| Compound | Symmetry | System | Functional | Remark | Result |
|---|---|---|---|---|---|
| GaP(001)-2×2:H | - | reaction Ga(CH3)3(g) + H* → Ga(CH3)2* + CH4(g) (exchange with a surface group; the molecule's C atom bonds to the surface group's H atom, and the rest of the molecule stays on the surface) at a surface P atom, 1 H/dimer, cell area 1.18 nm² | transition-state theory on r2SCAN+rVV10 | not checked against measurements | log10 of the rate of crossing the barrier in s⁻¹ (from the gas at 1 Torr, per free site, 400 °C) -1.8; log10 of the rate of crossing the barrier in s⁻¹ (from the gas at 1 Torr, per free site, 550 °C) -1.4; log10 of the rate of crossing the barrier in s⁻¹ (from the gas at 1 Torr, per free site, 700 °C) -1.1; log10 of the rate constant of crossing the barrier in s⁻¹ (from the adsorbed state, 400 °C) 4.5; log10 of the rate constant of crossing the barrier in s⁻¹ (from the adsorbed state, 550 °C) 6.0; log10 of the rate constant of crossing the barrier in s⁻¹ (from the adsorbed state, 700 °C) 7.0 |
| Ag substituted at the Hf position in non-crystalline Hf41Si11N48 | - | averaged over sites | RPBE on r2SCAN geometries | not checked against measurements; a learned potential made the glass; some hops end in hardly any well; some hops differ from the host atom's; sites were chosen for an easy hop of the host's atom | activation energy of the vacancy hop relative to Hf's own (barrier difference less binding) -1.00 eV |
| wurtzite-type AlN with magnesium substituted on 25% and tantalum on 12.5% of the cation sites | - | (0001) layer biaxially strained by -3%, one Al30Mg12Ta6N48 quasirandom cell, no configurational averaging | r2SCAN+rVV10 | - | mean Bader charge of Al 2.50 e; mean Bader charge of Ta 2.49 e; mean Bader charge of Mg 1.69 e; mean Bader charge of N -2.29 e |
| amorphous indium gallium zinc oxide with an atomic ratio of In:Ga:Zn = 1:2:1 | - | Zn atom (with a share of the trapped electrons; neighbours O at 1.97, 2.02 and 2.22 Å; nearest metal Ga at 2.44 Å; 2.02 Å from the defect) at an O vacancy holding one H (charge -1; as H on metal; the missing O was bonded to 3 Ga; nearest metals Ga at 1.4 Å, Zn at 2.0 Å, Ga at 2.3 Å, Zn at 3.0 Å and Ga at 3.2 Å) | HSE06 ΔSCF on r2SCAN geometries | not checked against measurements; a learned potential made the glass; metals trap two of the electrons, and in HSE06 such forms are almost never as stable as charge +1; without the cell's charged background, about 0.2 eV higher per unit of positive charge | core-level Zn 2p binding-energy shift (relative to its element's mean in the defect-free film) 0.05 eV |
| amorphous indium gallium zinc oxide with an atomic ratio of In:Ga:Zn = 3:1:2 | - | O atom (bonded to 4 In at 2.15 to 2.25 Å), undefected host, quenched structure no. 1 | LAK on r2SCAN geometries | such values missed their lab check; a learned potential made the glass | quadrupole coupling C_Q of ¹⁷O -2.82 MHz |
| bare copper(111) | - | reaction RuCp2 → C10H9Ru* + H* (by C-H scission; RuCp2 = bis(cyclopentadienyl)ruthenium) at a full inhibitor layer of acetic acid (bound by AcOH → C2H3O2* + ½ H2; 6.7 per nm²), less one molecule per cell,, 1.48 nm² surface unit cell, gas-phase pressure of 10 Pa | transition-state theory on r2SCAN+rVV10 | not checked against measurements; an unconfirmed saddle; assumes that the H is carried off; the inhibitors move aside, over an unknown barrier; with estimated vibrations | log10 of the net rate per site in s⁻¹, ignoring competing reactions (150 °C) -19.5; log10 of the net rate per site in s⁻¹, ignoring competing reactions (250 °C) -15.7; log10 of the net rate per site in s⁻¹, ignoring competing reactions (350 °C) -13.1 |
| AlCl3 adsorbed on Rh(111) | - | - | detailed balance with unit sticking on rev-vdW-DF2 | this method missed its lab check on binding energies; some starts fell apart, so it may be short-lived | log10 of the desorption rate constant in s⁻¹ (200 °C) -5.6; log10 of the desorption rate constant in s⁻¹ (300 °C) -1.8; log10 of the desorption rate constant in s⁻¹ (400 °C) 0.8 |
| amorphous SiOCN with 11% H (modelled as Si40O40N18C10H14) | - | one CO2 molecule, at one cell's bottleneck, in a ring of 8 Si, 1 C, 2 N and 5 O atoms, centred 2.17 Å from the nearest atom of the undisturbed glass, closest contact C to H 2.35 Å, at the transition state | r2SCAN+rVV10 | the glass is a bond-switching model; for the intact gas, which may also react with the glass | harmonic wavenumber of the guest with the glass held still (7th highest mode) 150 cm-1; harmonic wavenumber of the guest with the glass held still (8th highest mode) 130 cm-1 |
| a shorted capacitor of polar (Pca21) ZrO2 (001) between Ta(110) electrodes | - | 8 cation planes thick, bcc Ta strained to fit the film, abrupt single-domain model, polarization counted from cubic fluorite | PBEsol on r2SCAN+rVV10 geometries | the same calculation in HSE06 missed its lab check | electron barrier (interface that the polarization points away from) 0.88 eV; electron barrier (interface that the polarization points toward) 1.04 eV; hole barrier (interface that the polarization points away from) 2.99 eV; hole barrier (interface that the polarization points toward) 2.83 eV |
| In2O3 in the amorphous state | - | O atom (neighbours In at 2.04 Å (which has 6 O), In at 2.05 Å (5 O), In at 2.09 Å (5 O); 2.89 Å from the defect) at an O vacancy holding one H (charge +1; as H on metal; the missing O was bonded to 4 In; nearest metals In at 1.8 Å, In at 2.6 Å, In at 2.6 Å, In at 3.6 Å and In at 3.6 Å) | LAK on r2SCAN geometries | such values missed their lab check; a learned potential made the glass; includes a lasting rearrangement of the glass | quadrupole coupling C_Q of ¹⁷O 4.30 MHz; field-gradient asymmetry η 0.28 |
| Cu2O(100) with 5.6×10¹⁴ cm⁻² bridging OH (copper native oxide model) | - | reaction Hf(NMe2)4 → Hf(NMe2)3* + NMe2* (Hf(NMe2)4 = tetrakis(dimethylamido)hafnium) at a full inhibitor layer of 3-hexyne (bound by hexyne + H* → C6H11*; 2.8 per nm²), 1.43 nm² surface unit cell, gas-phase pressure of 10 Pa | transition-state theory on HSE06-D3(BJ)//r2SCAN+rVV10 | not checked against measurements; a higher saddle may lie on the way; a product has no bond to the surface, and might desorb; a surface atom is drawn up, over an unknown barrier; an unconfirmed saddle; the product can fall back, so it assumes a further step that takes 1 s; with estimated vibrations | log10 of the net rate per site in s⁻¹, ignoring competing reactions (150 °C) -34.9; log10 of the net rate per site in s⁻¹, ignoring competing reactions (250 °C) -31.2; log10 of the net rate per site in s⁻¹, ignoring competing reactions (350 °C) -29.1 |
| CH2OH* -> HCHO* + H* on IrSi(011) with Si termination, in the b < a < c setting | - | - | RPBE//rev-vdW-DF2 | - | activation barrier from the adsorbed reactant 0.52 eV |
| AlN:In (4.17 cat%), layered hexagonal structure with the layers fixed flat | - | zero external stress, random alloy modelled by one Al46In2N48 SQS | HSE06 on r2SCAN+rVV10 geometries | this method missed its lab check | calculated band gap (counting any defect levels) 4.40 eV |
| monoclinic hafnia | P21/c | silicon-on-hafnium substitution, M_tot = 0 μ_B at q = 0, M_tot = 1 μ_B at q = -1, metastable state at q = 0 | r2SCAN | one vibration describes it poorly; the host also self-traps holes; such barriers missed their lab check, and real ones can be far lower | classical capture barrier from the configuration-coordinate curves (hole capture at charge -1) 2.26 eV |
| Ca-Zn-Al compound CaZn2Al2 | I4/mmm | at the r2SCAN equilibrium geometry | LAK + Boltzmann transport with a constant mean free path | the same calculation in r2SCAN missed its lab check | apparent carrier density from the size of the mean Hall coefficient at 295 K 3.90 ×10²² cm⁻³; Hall mobility at 295 K per nm of mean free path 1.36 cm²/(V s) |
| amorphous ternary oxide containing indium and gallium in a mole ratio of 1 to 1 | - | In atom (with a share of the trapped electrons; neighbours O at 2.11, 2.19, 2.30 and 2.46 Å; nearest metal In at 2.93 Å; 3.68 Å from the defect) at interstitial H (charge -1; as a hydroxyl; nearest metals Ga at 2.3 Å, In at 2.5 Å, In at 2.7 Å, In at 2.7 Å and In at 2.9 Å) | HSE06 ΔSCF on r2SCAN geometries | not checked against measurements; a learned potential made the glass; metals trap two of the electrons, and in HSE06 such forms are almost never as stable as charge +1; without the cell's charged background, about 0.2 eV higher per unit of positive charge | core-level In 3d binding-energy shift (relative to its element's mean in the defect-free film) -0.68 eV |
| sinoite (disilicon dinitride oxide) | - | nickel-on-silicon substitution | r2SCAN | this charge state isn't settled | Bader charge of the Ni atom (defect charge +1) 1.39 e; Bader charge of the Ni atom (defect charge 0) 1.40 e |
| IGZO | P2/m | oxygen monovacancy adjacent to an aluminum-on-gallium substitution, Ga and Zn ordered in rows, charge +2, C1 symmetry, local vibrational mode: the highest of 4, mainly a stretch of O-Al | r2SCAN | its lab check passed, but had no case like this; the structure may be metastable in r2SCAN | harmonic wavenumber 816 cm-1; harmonic wavenumber (¹⁸O in place of ¹⁶O at an O 1.73 Å from the defect's Al) 792 cm-1 |
| aqueous complexation reaction [MoO3(C2O4)(H2O)]²⁻ + C2H2O4 = [MoO2(C2O4)2]²⁻ + 2 H2O | - | ligand, in any protonation state: oxalate | ωB97M-V/SMD//B3LYP-D4 with 12 explicit outer waters | not checked against measurements, and ωB97M-V/SMD's mean absolute error on binding constants is 1.8 log units | log10 of the equilibrium constant at 25 °C 3.7; standard Gibbs energy of reaction at 25 °C -21.1 kJ/mol |
| gaseous Mo(PF3)5 | - | - | PBE0-D3(BJ) | - | dipole moment 1.93 D; HOMO energy -7.62 eV; calculated HOMO-LUMO gap 4.14 eV; zero-point energy 141.9 kJ/mol; standard entropy at 298 K 725 J/(mol K); harmonic wavenumber of the strongest infrared band 916 cm-1 |
| Σ3 (111)[1-10] symmetric tilt grain boundary (coherent twin) in fcc Ir | - | - | r2SCAN + Landauer transport | this method missed its lab check | specific resistance 0.0969 fΩ m²; mean electron reflection probability 15.5 %; Landauer conductance per area 1.601 ×10¹⁵ S/m² |
| a-SiO2 of ordinary density, built by bond switching, containing one interstitial Na atom | - | net charge +1, mean of the cells | r2SCAN | not checked against measurements; the glass is a bond-switching model | barrier to migrate 10 Å from its lowest site 0.44 eV |
| atomic oxygen on the bare RuO2(110) surface | - | θ = 0.85 nm⁻² | r2SCAN+rVV10 | may include a change of the slab's magnetic state; the slab's magnetism is unchecked; the slab's magnetism is probably much exaggerated | shortest bond from adsorbate O to surface Ru 1.70 Å |
| bare ruthenium(0001) | - | reaction C5HF6O2* + H2O → Hhfac + OH* at a full inhibitor layer of hexafluoroacetylacetone (enol) (bound by Hhfac → C5HO2F6* + ½ H2; 2.5 per nm²), lateral cell area: 1.57 nm² | optB88-vdW//r2SCAN+rVV10 | r2SCAN+rVV10 missed its lab check on layers' densities and losses; includes a rearrangement of the surface | activation barrier (from the adsorbed state) 0.76 eV |